| crystal | case | functional | remark | result |
|---|---|---|---|---|
| O interstitial in low-density amorphous InGaZnO₄ (5.24 g/cm³) | at a site where it rests at charge 0 as a peroxide ion, with O bonded to Zn at 2.11 Å, In at 2.21 Å, and O bonded to Ga at 1.90 Å, In at 2.25 Å, Fermi level at the conduction band minimum, against ½O2 | r2SCAN | a learned potential made the glass; not checked against measurements, and a related check on crystals missed; one site in one model | formation energy of the defect in the 0 charge state 0.74 eV; formation energy of the defect in the -2 charge state -0.95 eV |
| gaseous ZrS | name: zirconium monosulfide | PBE0-D3(BJ)//ωB97X-D3(BJ) | not checked against measurements | vertical detachment energy of the anion 1.31 eV |
| gaseous WClBr2⁻ | quintet, anion of: dibromochlorotungsten | ωB97X-D3(BJ) | - | ω_harm (mode 1 of 6, numbered by increasing wavenumber) 47 cm^-1; ω_harm (mode 2 of 6, numbered by increasing wavenumber) 67 cm^-1; ω_harm (mode 3 of 6, numbered by increasing wavenumber) 75 cm^-1; ω_harm (mode 4 of 6, numbered by increasing wavenumber) 225 cm^-1; ω_harm (mode 5 of 6, numbered by increasing wavenumber) 229 cm^-1; ω_harm (mode 6 of 6, numbered by increasing wavenumber) 323 cm^-1 |
| free-standing brookite TiO₂ nanosheet with (100) faces and 6 cation layers | Miller indices referred to a 9.2 × 5.4 × 5.1 Å cell, 1 H₂O adsorbed per 28 Å² surface cell on each side | one-shot HSE06 on r²SCAN+rVV10 orbitals and geometries | this method missed its lab check; sensitive to the arrangement of H; the k-mesh can miss a band edge | IE from the bulk valence band edge (two-face mean) 8.14 eV |